## tetragonal Zn₂Pd₅Cd (space group P4₂/mmc)
r2SCAN results
average DOS within approximately ±0.4 eV of the Fermi level: 0.335 states/eV per atom
E − E(I4/mmm ordering): -28.13 meV per atom

## tetragonal Ir₇Ni (space group I4/mmm), lattice fixed to that of NiCu₇
r2SCAN results
calculated bandgap energy: 0.00 eV

## LuCr2Ga2 (space group I4/mmm)
MS1 results
average DOS within approximately ±0.2 eV of the Fermi level: 0.525 states/eV per atom
maximum local spin moment: 3.015 Bohr magnetons

## triclinic CH₈N₄O₄S (space group P-1)
r2SCAN+D3(BJ) results
remark: doubtful
conduction-band effective mass: 6.45 m0